{"formula": "copper incorporated on the aluminum sublattice at the Σ5 (310) symmetric tilt grain boundary about [001] in CsCl-type RuAl", "case": "segregant areal density 1.18 nm^-2", "xc": "r2SCAN", "remark": "not checked against measurements", "segregation energy from the same sort of site in bulk RuAl (negative if bound) (most stable site) [eV]": -0.83}